Computed values

rev-vdW-DF2 predicts that Cu substituting for one W atom at a depth of 2.2 Å in W(110) has a perpendicular height of copper measured from the outermost atoms of the clean surface of -2.23 angstrom, an off-site displacement of Cu of 0.06 angstrom, a r(Cu–nearest W) of 2.72 angstrom, an AIM atomic charge q_Cu of -0.20 e and a maximum host-atom displacement Δr_max of 0.09 angstrom.
r²SCAN+rVV10 predicts that a surface Ru atom (bonded to H, O and 9 Ru; 1.1 Å below the adsorbate-free surface's top heavy atom; one of 2 alike) beside reacted HI (split into I (on Ru) and H (on Ru)) on 0.25 ML O(hcp)/Ru(0001)-(2×2) (coverage 0.99 per nm²) (remark: other products may be lower) has a Ru–H bond length of 1.87 angstrom, a Ru–O bond length of 2.02 angstrom, a shortest Ru-Ru bond distance of 2.55 angstrom and a maximum Ru–Ru bond length of 2.84 angstrom.
hybrid DFT (HSE06) gives N in an interstitial position (Nᵢ) in monoclinic zirconium dioxide [#14] (charge +2, spin 1/2, about C1 symmetry, nucleus: O with 1 N at 1.35 Å and 3 Zr at 2.24 to 2.46 Å, 1.35 Å from the atom with the most spin) an a_iso(¹⁷O) of -17.3 MHz, an axial component of the ¹⁷O hyperfine tensor, (A∥ − A_iso)/2 of -26.8 MHz, an eQV_zz/h at the ¹⁷O nucleus of -11.5 MHz, an EFG asymmetry (Vxx − Vyy)/Vzz of 0.19, a site spin magnetisation (Voronoi-cell integration) of 0.140 electrons and a s contribution to the site's PAW-sphere spin magnetisation of 0.003 electrons.
r²SCAN ΔSCF on r²SCAN+rVV10 geometries predicts that a surface Si atom (bonded to H, Si and Ge, and to C of the adsorbate; level with the adsorbate-free surface's top heavy atom) beside reacted AlEt3 (split into C4H10Al (on Ge) and C2H5 (on Si)) on Si0.5Ge0.5(100)-(2×1), with one H on each dimer atom (coverage 0.82 per nm²) (remark: its lab check passed, but had no case like this; one random arrangement of the alloy; other products may be lower) has a binding energy Eb of the silicon 2p3/2 level with respect to the vacuum level of the surface without adsorbates (calibrated to one measured line) of 104.46 eV, a Si 2p3/2 CLS relative to the substrate component of 0.50 eV, an initial-state contribution to the substrate-referenced silicon 2p3/2 binding-energy shift of 0.05 eV and a core-hole screening contribution to the Si 2p3/2 BE shift relative to the substrate signal of 0.45 eV.
DFT (r2SCAN) gives a Ga atom (bonded to 4 O; 3.85 Å from the defect) at an O vacancy holding one H (charge -1; as H on metal; the missing O was bonded to 2 In and 1 Ga; nearest metals Ga at 1.5 Å, In at 1.8 Å, In at 2.3 Å, Zn at 3.1 Å and Zn at 3.2 Å) in amorphous InGaZnO4 (cooled at 3 K/ps) (remark: such values missed their lab check; a learned potential made the glass; it may ionize in a larger cell; metals trap two of the electrons, and in HSE06 such forms are almost never as stable as charge +1) a ⁷¹Ga quadrupole coupling C_Q (eQV_zz/h) of 23.2 MHz and an electric-field-gradient (EFG) asymmetry η of 0.67.
HSE06 on r²SCAN geometries predicts that a Ga atom (neighbours O at 1.82, 1.87 and 1.88 Å; H at 1.56 Å; nearest metal Zn at 2.91 Å; 1.56 Å from the defect) at interstitial H (charge -1; as H on metal; nearest metals Ga at 1.6 Å, Zn at 2.1 Å, In at 3.1 Å, Zn at 3.2 Å and In at 3.3 Å) in amorphous In-Ga-Zn oxide (In:Ga:Zn = 3:1:2) (remark: such values missed their lab check; a learned potential made the glass; usually not the lowest form at this charge; includes a lasting rearrangement of the glass) has a ⁷¹Ga quadrupole coupling C_Q (eQV_zz/h) of -28.7 MHz and an electric-field-gradient (EFG) asymmetry η of 0.05.
DFT (LDA) gives TiO₂ (rutile) ((101) film strained 50% of the way to the lattice of WO2, space group P1, the ideal rutile cell's axes, single domain at 0 K and fixed strain) (remark: the same calculation in r2SCAN+rVV10 missed its lab check; undoped rutile TiO2 comes out much too soft) a directionally averaged static relative permittivity εr of 323, a through-thickness static relative permittivity of 300, a total (electronic + ionic) dielectric constant along a of 198, a b-axis static dielectric constant of 232 and a static permittivity εc of 540.
harmonic transition-state theory on r²SCAN+rVV10//rev-vdW-DF2 gives the reaction AlH2(dmap)* → AlH(dmap)* + H* on Cu(111) (dmap: 1-dimethylamino-2-propoxide) (remark: the same calculation in rev-vdW-DF2 missed its lab check on barriers) a log10 kb (s⁻¹ per site, unit coverages) at 300 °C of 10.7 and a log10 of the reactive sticking coefficient at 300 °C of 0.0.
rev-vdW-DF2 predicts that CNH₂* on Si-terminated t-MoSi₂(112) (remark: this method missed its lab check) has a reaction energy to form it from the gases CH₄, NH₃ and H₂ of 1.54 eV.
ωB97M-V//ωB97X-D3(BJ) predicts that the gas-phase dissociative electron attachment e⁻ + SbH2Cl → SbHCl + H⁻ (remark: not checked against measurements) has a 0 K thermochemical threshold energy of 1.91 eV.
PBE0-D3(BJ)//ωB97X-D3(BJ) predicts that the gas-phase reaction HfI4 + Si(NH2)(OSiH3)3 → Hf(NHSi(OSiH3)3)I3 + HI (second reactant: a molecular model of an amino group on oxide; surface modeled: silicon oxynitride) (remark: not checked against measurements; the pair has a much lower bound form, so the molecule may stay on the site instead; the new group bends back onto the metal, which a surface may not allow) has an enthalpy change from reactants to products at 298 K of 11.5 kJ/mol.
r²SCAN+rVV10 gives the reaction O-H* + Ta(NMe2)5 → O-Ta(NMe2)4* + HNMe2 (Ta(NMe2)5 = pentakis(dimethylamido)tantalum) at a full inhibitor layer of acetic acid (bound by AcOH + OH* → C2H3O2* + H2O; 0.7 per nm²) on methylated amorphous SiO2 (a model of SiOCH), with 2.8 Si-CH3 and 1.4 OH per nm² (1.45 nm² cell) (remark: one patch of a glass that a learned potential made; the slab may have a lower form) a Bader charge on the reacting O atom in the transition state of -1.54 e, a Bader charge on the reacting H atom in the transition state of 0.58 e, a Bader charge on the reacting Ta atom in the transition state of 2.65 e and a Bader charge on the reacting N atom in the transition state of -1.22 e.
RPBE//rev-vdW-DF2 gives the reaction NiCp2* + H* → Ni(Cp)* + CpH* on Ni/Si-terminated NiSi(111) (remark: this method puts whole depositions too far uphill) a surface reaction energy ΔE, each adsorbate in its own cell of -1.66 eV.
hybrid DFT (HSE06) gives an Al-site vacancy (V_Al) in α-aluminum oxide [#167] (charge -2, spin 1/2, about C1 symmetry, nucleus: Al with 6 O at 1.84 to 1.99 Å, 1.99 Å from the atom with the most spin) (remark: the isotropic part lacks core polarization) a smallest-magnitude principal component of A(²⁷Al) of -10.1 MHz, an intermediate-magnitude principal component of A(²⁷Al) of -12.9 MHz and a largest-magnitude principal value of the ²⁷Al hyperfine tensor of -13.1 MHz.
B2GP-PLYP-D3(BJ)//ωB97X-D3(BJ) predicts that gaseous RuO (name: ruthenium monoxide) (remark: the triplet is spin-contaminated, so the true gap may differ much) has an E(triplet) − E(quintet) of 0.61 eV.
optB88-vdW//rev-vdW-DF2 gives the reaction IrCp(CO)2(g) + 5/12 O2(g) → Ir(s) + 5/6 CpH(g) + 17/6 CO(g) (remark: this method missed its lab check, putting depositions too far uphill) a ZPE-uncorrected reaction energy (electronic energies only) of 0.32 eV, a free energy change of the reaction at 200 °C, 1 bar of each gas of -1.44 eV, a free energy change of the reaction at 300 °C, 1 bar of each gas of -1.77 eV and a free energy change of the reaction at 400 °C, 1 bar of each gas of -2.09 eV.
DFT (LDA) predicts that HfO₂ in the tetragonal P42/nmc structure with Mg replacing 6.25% of the cations, charge-balanced by vacancies on 3.12% of the O sites (clamped to the polar phase's (111) plane at +2% biaxial strain, in its own lowest orientation, one quasi-random Hf30Mg2O62 cell) (remark: the same calculation in r2SCAN+rVV10 missed its lab check; the tetragonal cell is distorted, and is tetragonal only on average) has a mean static dielectric constant at fixed strain of 26.8, a static κ normal to the film at fixed strain, fourfold axis about 55° off the film normal of 22.4, a lowest principal low-frequency permittivity at constant strain, electronic plus ionic of 19.8, an intermediate principal value of the clamped static dielectric tensor of 28.1 and a highest principal static relative permittivity at constant strain of 32.5.
PBE0-D3(BJ)//ωB97X-D3(BJ) gives the gas-phase ion-pair formation e⁻ + GaH2(PH3) → GaH2⁻ + PH3⁺ + e⁻ (remark: not checked against measurements) a 0 K thermochemical threshold energy of 9.15 eV.
r²SCAN-D4//ωB97X-D3(BJ) gives the gas-phase dissociative ionization e⁻ + Ni(PMe3) → Ni + PMe3⁺ + 2 e⁻ (remark: not checked against measurements; the double hybrid and the other functionals disagree; a ground state's spin is unsure; an electronic state is unsure) a 0 K thermochemical threshold energy of 9.09 eV.
rev-vdW-DF2 gives the reaction CH3CH(CH3)NCH* → CH3C(CH3)NCH* + H* on Si-terminated CoSi2(111) (remark: this method missed its lab check) an activation energy from the adsorbed reactant of 1.07 eV.
ωB97M-V//ωB97X-D3(BJ) predicts that the gas-phase dissociative ionization e⁻ + (SiMe2OMe)2O → CH3Si(O)(CH3)OCH3⁺ (rearranged) + SiMe2(OMe) + 2 e⁻ (parent molecule: 1,3-dimethoxytetramethyldisiloxane) (remark: not checked against measurements) has a 0 K thermochemical threshold energy of 12.08 eV.
hybrid DFT (HSE06) predicts that the In–Na complex (In_Si–Naᵢ) in diamond cubic silicon (in its lowest form at each charge) has a change in defect formation energy at -1.5% volumetric strain under hydrostatic deformation, charge state 0 of 229 meV, a change in defect formation energy at +1.5% volumetric strain under hydrostatic deformation, charge state 0 of -223 meV, a strain-induced change in formation energy of the defect in charge state 0, most favourable orientation, (001) biaxial strain of -2% of 388 meV, a strain-induced change in formation energy of the defect in charge state 0, most favourable orientation, (001) biaxial strain of +2% of -370 meV, an E_form(ε = -1%) − E_form(ε = 0), uniaxial σ ∥ [110], q = 0, lowest-energy orientation of 80 meV and an E_form(ε = +1%) − E_form(ε = 0), uniaxial σ ∥ [110], q = 0, lowest-energy orientation of -96 meV.
transition-state theory on HSE06-D3(BJ)//r²SCAN+rVV10 gives the reaction O-H* + Ge2H6 → O-GeH2(GeH3)* + H2 on amorphous Si₂N₂O (1.7 NH₂/nm², 3.4 OH/nm², 3.4 NH/nm²) (1.18 nm² cell, gas at 10 Pa) (remark: r2SCAN+rVV10 missed its lab check on sticking probabilities; its edge-sharing tetrahedra may be unusually reactive; one patch of a glass that a learned potential made; the slab has a lower form; with estimated vibrations) a common logarithm of the net per-site reaction rate in s⁻¹ at 150 °C, competition from other reactions ignored of -15.5, a common logarithm of the net per-site reaction rate in s⁻¹ at 250 °C, competition from other reactions ignored of -12.7, a common logarithm of the net per-site reaction rate in s⁻¹ at 350 °C, competition from other reactions ignored of -10.8 and a common logarithm of the net per-site reaction rate in s⁻¹ at 450 °C, competition from other reactions ignored of -9.3.
PBE0-D3(BJ)/SMD//B3LYP-D4 predicts that acid hydrolysis of the B-O bond in BF₂-OSi(OH)₃ (a borosilicate glass cluster model) with H₃O⁺ in aqueous solution (3 further explicit waters, etchant at 1 mol/L, associative path) (remark: this method missed its lab check; the change with temperature is unreliable; rough, as its top isn't a saddle; a lower path may exist; probably too high, as the hydronium must stay beside the bond) has a base-10 logarithm of the per-bond Eyring rate in s⁻¹ at 80 °C and an etchant concentration of 1 mol L⁻¹ of 4.8 and a base-10 logarithm of the per-bond Eyring rate in s⁻¹ at 160 °C and an etchant concentration of 1 mol L⁻¹ of 4.5.